DFT results

LiNbO3-type lithium tantalate by EV93 => theoretical band gap 4.12 eV; vs lab value: band gap = 4.7 eV
La2AuZnSi2 [P-6m2] by hybrid DFT (HSE06) => theoretical band gap 0.00 eV
Ca2RuZnO6 [I4/m] by hybrid DFT (HSE06) (remark: doubtful) => theoretical band gap 0.82 eV
LaSc2InN [P4/mmm] by BEEF-vdW => theoretical band gap 0.00 eV
Sr2Cu2CdO2S2 [I4/mmm], at the lattice parameters of Sr2Cu2ZnO2S2 by MS2 => theoretical band gap 0.00 eV
Ti2W2C3 [I4/mmm] by vdW-DF-cx => theoretical band gap 0.00 eV
SrAg2Te2 [P-3m1] by hybrid DFT (HSE06) => theoretical band gap 1.72 eV
ZrTi3N2 [Imma] by HSE12+SOC => theoretical band gap 0.00 eV
AgSnF6 [P-1], biaxially strained by +3% in the (001) plane, cell otherwise fixed by DFT (r2SCAN) => theoretical band gap 0.00 eV
LaAu2In2 [I4/mmm] by DFT (r2SCAN) => theoretical band gap 0.00 eV
Sn2As2Te5 [P-3m1], (0001) in-plane biaxial strain of -2% by hybrid DFT (HSE06) => theoretical band gap 0.27 eV
ZrTiNbN3 [P312] by HISS => theoretical band gap 0.00 eV
GeIBr2 [C2/m], at 2 GPa by HSE06+D3 => theoretical band gap 3.05 eV
Co2Ge2STe3 [R3m] by DFT-PBEsol => theoretical band gap 0.00 eV
Na4Pt2S2TeSe [Cm] by hybrid DFT (HSE06) => theoretical band gap 1.67 eV
Bi2OSe2 [Cmc21] by hybrid DFT (HSE06) => theoretical band gap 1.60 eV
InBP2 [R3m], uniaxial strain ε = +2.4% along [1-100] by DFT (LDA) => theoretical band gap 0.00 eV
Ta4Pt3 [P6/mmm], at the lattice parameters of Ta4Co3 by HSE12s+SOC => theoretical band gap 0.00 eV
LaScPt2 [Amm2], on the lattice of LaYPt2 by optB86b-vdW => theoretical band gap 0.00 eV
InGaAl4N3P3 [Cm], +3% uniaxial strain along [100] by DFT (LDA) => theoretical band gap 0.00 eV
Sn6S3TeSe2 [Cm] by hybrid DFT (HSE06) => theoretical band gap 0.39 eV
TiVMo6 [P4/mmm] by HISS+SOC => theoretical band gap 0.00 eV
BaSrCaSiCl2 [Imm2] by hybrid DFT (HSE06) => theoretical band gap 0.85 eV
WRu2Ag [Ama2], on the lattice of WRu2Ir by hybrid DFT (HSE06) => theoretical band gap 0.00 eV